Q: What does r2SCAN+rVV10 give for D022 Al3Ti?
A: The shear modulus μ is 99 GPa and the modulus of elasticity in tension is 231 GPa.
Experimentally, Al3Ti (I4/mmm) has a shear modulus of 93 GPa (tI8, polycrystal, average of single-crystal constants) and a Young's modulus of 215 GPa.

Task: estimate the r²SCAN result for As26Ga27Se (#216).
Answer: shear modulus μ 37 GPa and modulus of elasticity in tension 95 GPa

Task: estimate the r²SCAN result for L21 Au2InSc.
Answer: shear modulus μ 25 GPa and modulus of elasticity in tension 71 GPa

Q: What does r²SCAN give for AuGeSc (#186)?
A: The shear modulus μ is 51 GPa and the modulus of elasticity in tension is 132 GPa.